Task: estimate the G₀W₀@r²SCAN, with spin-orbit coupling where it matters, averaged at 300 K, over all directions result for TlAcO3 (space group P21/m, monoclinic).
Answer: average hole effective mass (G0W0) 2.42 m_e

Q: What does G₀W₀@r²SCAN, with spin-orbit coupling where it matters, averaged at 300 K, over all directions give for zinc-blende MgSe (space group F-43m)?
A: The average hole effective mass (G0W0) is 1.283 m_e.

Task: estimate the G₀W₀@r²SCAN, with spin-orbit coupling where it matters, averaged at 300 K, over all directions result for Ca3Bi2Te6 (space group R-3m, rhombohedral).
Answer: average hole effective mass (G0W0) 1.596 m_e

Q: What does G₀W₀@r²SCAN, with spin-orbit coupling where it matters, averaged at 300 K, over all directions give for AlGeSe (space group R-3m, rhombohedral)?
A: The average hole effective mass (G0W0) is 0.278 m_e.

Task: estimate the G₀W₀@r²SCAN, with spin-orbit coupling where it matters, averaged at 300 K, over all directions result for InGaSeS2 (space group Cmc21, orthorhombic) (start: r²SCAN, carriers: holes).
Answer: average hole effective mass (G0W0) 0.96 m_e

Q: What does G₀W₀@r²SCAN, with spin-orbit coupling where it matters, averaged at 300 K, over all directions give for Zn(N3)2 (space group C2, monoclinic)?
A: The average hole effective mass (G0W0) is 2.33 m_e.

Q: What does G₀W₀@r²SCAN, with spin-orbit coupling where it matters, averaged at 300 K, over all directions give for Ag3InGa2Se6 (space group I-4, tetragonal)?
A: The average hole effective mass (G0W0) is 0.59 m_e.